- BiAs7 (space group R3m): DFT-PBEsol ΔE_mix vs. R-3m Bi and R-3m As 46.26 meV atom⁻¹